When Y2ZrInC [P4/mmm] is calculated with r2SCAN, the reflectance at a wavelength of 450 nm is 52 %, the reflectance at a wavelength of 550 nm is 53 %, the reflectance at a wavelength of 633 nm is 51 % and the reflectance at a wavelength of 650 nm is 51 %.
When V6WCo [Pm-3] is calculated with r2SCAN, the reflectance at a wavelength of 450 nm is 63 %, the reflectance at a wavelength of 550 nm is 64 %, the reflectance at a wavelength of 633 nm is 67 % and the reflectance at a wavelength of 650 nm is 68 %.
We ran r2SCAN on LaZrAs2 [R-3m] and found that its reflectance at a wavelength of 450 nm is 36 %, its reflectance at a wavelength of 550 nm is 39 %, its reflectance at a wavelength of 633 nm is 35 % and its reflectance at a wavelength of 650 nm is 35 %.
When CrFe2Ni9 [P4/mmm] is calculated with r2SCAN, the reflectance at a wavelength of 450 nm is 65 %, the reflectance at a wavelength of 550 nm is 67 %, the reflectance at a wavelength of 633 nm is 69 % and the reflectance at a wavelength of 650 nm is 69 %.
When Rb2Mo9S11 [R-3c] is calculated with r2SCAN, the reflectance at a wavelength of 450 nm is 35 %, the reflectance at a wavelength of 550 nm is 37 %, the reflectance at a wavelength of 633 nm is 33 % and the reflectance at a wavelength of 650 nm is 34 %.
We ran r2SCAN on LaNi3Ga4 [P4/mmm] and found that its reflectance at a wavelength of 450 nm is 48 %, its reflectance at a wavelength of 550 nm is 55 %, its reflectance at a wavelength of 633 nm is 61 % and its reflectance at a wavelength of 650 nm is 62 %.
We ran r2SCAN on BaRhGa2 [Cmcm] and found that its reflectance at a wavelength of 450 nm is 39 %, its reflectance at a wavelength of 550 nm is 49 %, its reflectance at a wavelength of 633 nm is 57 % and its reflectance at a wavelength of 650 nm is 60 %.
We ran r2SCAN on Mg2CuIn2 [Ibam] and found that its reflectance at a wavelength of 450 nm is 84 %, its reflectance at a wavelength of 550 nm is 85 %, its reflectance at a wavelength of 633 nm is 85 % and its reflectance at a wavelength of 650 nm is 84 %.
We ran r2SCAN on HfAuZn [P63/mmc] and found that its reflectance at a wavelength of 450 nm is 49 %, its reflectance at a wavelength of 550 nm is 58 %, its reflectance at a wavelength of 633 nm is 60 % and its reflectance at a wavelength of 650 nm is 61 %.
When Sc4Bi2N [I4/mmm] is calculated with r2SCAN, the reflectance at a wavelength of 450 nm is 35 %, the reflectance at a wavelength of 550 nm is 30 %, the reflectance at a wavelength of 633 nm is 31 % and the reflectance at a wavelength of 650 nm is 31 %.
When Ti4WIr5 [P4/mmm] is calculated with r2SCAN, the reflectance at a wavelength of 450 nm is 57 %, the reflectance at a wavelength of 550 nm is 57 %, the reflectance at a wavelength of 633 nm is 54 % and the reflectance at a wavelength of 650 nm is 53 %.
When Sc2Au4ZnAl [R-3m] is calculated with r2SCAN, the reflectance at a wavelength of 450 nm is 37 %, the reflectance at a wavelength of 550 nm is 54 %, the reflectance at a wavelength of 633 nm is 67 % and the reflectance at a wavelength of 650 nm is 70 %.
We ran r2SCAN+rVV10 on PtRhTe4 [P2/m] and found that its reflectance at a wavelength of 450 nm is 59 %, its reflectance at a wavelength of 550 nm is 59 %, its reflectance at a wavelength of 633 nm is 58 % and its reflectance at a wavelength of 650 nm is 58 %.
We ran r2SCAN on β-gold monoselenide and found that its reflectance at a wavelength of 450 nm is 34 %, its reflectance at a wavelength of 550 nm is 36 %, its reflectance at a wavelength of 633 nm is 36 % and its reflectance at a wavelength of 650 nm is 36 %.
We ran r2SCAN on LuTc2 [P63/mmc] and found that its reflectance at a wavelength of 450 nm is 60 %, its reflectance at a wavelength of 550 nm is 63 %, its reflectance at a wavelength of 633 nm is 67 % and its reflectance at a wavelength of 650 nm is 68 %.
We ran r2SCAN on Ag3In5 [P63/mcm] and found that its reflectance at a wavelength of 450 nm is 85 %, its reflectance at a wavelength of 550 nm is 85 %, its reflectance at a wavelength of 633 nm is 86 % and its reflectance at a wavelength of 650 nm is 86 %.
When Hf5ZrRu6 [Cmmm] is calculated with r2SCAN, the reflectance at a wavelength of 450 nm is 46 %, the reflectance at a wavelength of 550 nm is 50 %, the reflectance at a wavelength of 633 nm is 53 % and the reflectance at a wavelength of 650 nm is 54 %.
When LaGaN [Cmcm] is calculated with r2SCAN, the reflectance at a wavelength of 450 nm is 29 %, the reflectance at a wavelength of 550 nm is 30 %, the reflectance at a wavelength of 633 nm is 40 % and the reflectance at a wavelength of 650 nm is 41 %.
When Sn3Bi [Fm-3m] is calculated with r2SCAN+rVV10, the reflectance at a wavelength of 450 nm is 87 %, the reflectance at a wavelength of 550 nm is 81 %, the reflectance at a wavelength of 633 nm is 81 % and the reflectance at a wavelength of 650 nm is 82 %.
We ran r2SCAN on Sr2MgPt4Si3 [P-4m2] and found that its reflectance at a wavelength of 450 nm is 50 %, its reflectance at a wavelength of 550 nm is 51 %, its reflectance at a wavelength of 633 nm is 58 % and its reflectance at a wavelength of 650 nm is 59 %.
When Zr4Ru7P6 [Im-3m] is calculated with r2SCAN, the reflectance at a wavelength of 450 nm is 52 %, the reflectance at a wavelength of 550 nm is 49 %, the reflectance at a wavelength of 633 nm is 49 % and the reflectance at a wavelength of 650 nm is 49 %.
When LaY2PdPt2Sn3 [Amm2] is calculated with r2SCAN, the reflectance at a wavelength of 450 nm is 48 %, the reflectance at a wavelength of 550 nm is 47 %, the reflectance at a wavelength of 633 nm is 56 % and the reflectance at a wavelength of 650 nm is 57 %.
When Sr2Pd3ZnGe4 [P-4m2] is calculated with r2SCAN, the reflectance at a wavelength of 450 nm is 46 %, the reflectance at a wavelength of 550 nm is 58 %, the reflectance at a wavelength of 633 nm is 64 % and the reflectance at a wavelength of 650 nm is 65 %.
We ran r2SCAN on Li3MgHg2 [P-3m1] and found that its reflectance at a wavelength of 450 nm is 78 %, its reflectance at a wavelength of 550 nm is 78 %, its reflectance at a wavelength of 633 nm is 78 % and its reflectance at a wavelength of 650 nm is 78 %.